Calculated properties

[DFT (r2SCAN)] Ca2BiInO6 (R-3): rms displacement along one axis at 298 K (Ca) = 0.102 Å, rms displacement along one axis at 298 K (Bi) = 0.062 Å, rms displacement along one axis at 298 K (In) = 0.066 Å, rms displacement along one axis at 298 K (O) = 0.102 Å